DFT results

Q: What does DFT-r2SCAN give for AuInHfO₅ in P1, No. 1?
A: The crystallographic density D_x is 8.65 g/cm³, the energy relative to the most stable decomposition products is 43 meV/atom and the cohesive energy E_c is 5.32 eV/atom.

Q: What does DFT-r2SCAN give for ZrOs₃ in Pm3̄m, No. 221?
A: The crystallographic density D_x is 17.63 g/cm³, the energy relative to the most stable decomposition products is 299 meV/atom, the cohesive energy E_c is 7.53 eV/atom and the total DOS at the Fermi energy is 1.15 per eV per atom.

Q: What does r2SCAN+U give for Cu₃O₂ in I4₁/amd, No. 141?
A: The crystallographic density D_x is 6.34 g/cm³ and the energy relative to the most stable decomposition products is 94 meV/atom.

Q: What does DFT-r2SCAN give for Sr₃TiO₅ in C2/c, No. 15 (no spin)?
A: The crystallographic density D_x is 4.95 g/cm³ and the cohesive energy E_c is 5.88 eV/atom.

Q: What does DFT-r2SCAN give for W₂FeAl₂Si₄ in I4/mmm, No. 139?
A: The crystallographic density D_x is 8.18 g/cm³, the energy relative to the most stable decomposition products is 34 meV/atom, the cohesive energy E_c is 5.42 eV/atom and the total DOS at the Fermi energy is 0.23 per eV per atom.

Q: What does r2SCAN+rVV10 give for La₄AsO₂ in P3m1, No. 156?
A: The crystallographic density D_x is 5.68 g/cm³, the energy relative to the most stable decomposition products is 124 meV/atom, the cohesive energy E_c is 5.86 eV/atom and the total DOS at the Fermi energy is 0.17 per eV per atom.

Q: What does DFT-r2SCAN give for ZrWO₄ in P2/c, No. 13?
A: The crystallographic density D_x is 7.80 g/cm³, the energy relative to the most stable decomposition products is 213 meV/atom and the cohesive energy E_c is 6.88 eV/atom.

Q: What does DFT-r2SCAN give for strontium hydroxide in Aea2, No. 41?
A: The crystallographic density D_x is 3.30 g/cm³, the energy relative to the most stable decomposition products is 99 meV/atom and the cohesive energy E_c is 4.30 eV/atom.

Task: estimate the DFT-r2SCAN result for Ba₂CuCoN₂ in P2₁/c, No. 14.
Answer: crystallographic density D_x 5.62 g/cm³, energy relative to the most stable decomposition products 6 meV/atom and cohesive energy E_c 4.23 eV/atom

Task: estimate the r2SCAN+U+rVV10 result for NaMn₃O₆ in Cmcm, No. 63.
Answer: crystallographic density D_x 3.87 g/cm³ and energy relative to the most stable decomposition products 36 meV/atom

Q: What does DFT-r2SCAN give for V₂Mn₃Ge in P6₃/mmc, No. 194?
A: The crystallographic density D_x is 6.78 g/cm³, the energy relative to the most stable decomposition products is 202 meV/atom, the cohesive energy E_c is 3.90 eV/atom and the total DOS at the Fermi energy is 0.53 per eV per atom.

Q: What does DFT-r2SCAN give for WGaSi in P3212?
A: The crystallographic density D_x is 10.96 g/cm³, the energy relative to the most stable decomposition products is 92 meV/atom, the cohesive energy E_c is 5.26 eV/atom and the total DOS at the Fermi energy is 0.44 per eV per atom.